Simulation summary

According to r2SCAN+rVV10, Na(NO3)2(O2) (space group P-1) has a m*h (10° off [1−1−1]) of 2.9 mₑ and a m*h (15° off [110]) of 7.7 mₑ.

According to r2SCAN+rVV10, NbBr4 (space group C2/m) has an effective hole mass parallel to b of 7.2 mₑ and an effective mass of holes in the a direction of 30 mₑ.

At the r2SCAN+rVV10 level, ZrSe2 (space group P-6m2) shows a mh (∥ ab) of 0.45 mₑ and a hole mass parallel to the c-axis of 0.40 mₑ.

According to r2SCAN+rVV10, Tl2BiAsTe4 (space group P2/m) has a m*h (16° off [101]) of 0.18 mₑ and a mh* perpendicular to that direction of 0.17 mₑ.